First-principles data

Within r²SCAN, a thin (0001)-oriented layer of CuPt₂ (~13 Å thick) is found to have an electronic density of states near the Fermi level (within about 0.2 eV) of 0.892 states/eV per atom.